{"compound": "Ta substituting for Al at the Σ5 (310)[001] symmetric tilt grain boundary in CsCl-type IrAl", "system": "substituting on the most compressed Al site, one solute atom per 0.85 nm²", "method": "r2SCAN", "remark": "not checked against measurements", "energy change on moving the solute from a substitutional site in bulk IrAl to the segregation site [eV]": -1.09}
{"compound": "S-for-Al substitution at the CSL interface of IrAl(110) and WC-type TaN(0001) (Ta-terminated)", "system": "on the most loosely packed Al site, 1.14 nm²/solute, 9:16 matched surface cells, rotated 5.9°, TaN strained by -0.4%/-4.2%", "method": "r2SCAN", "remark": "not checked against measurements; an idealized interface, with no sites tried inside the TaN", "energy change on moving the solute from a substitutional site in bulk IrAl to the segregation site [eV]": -2.17}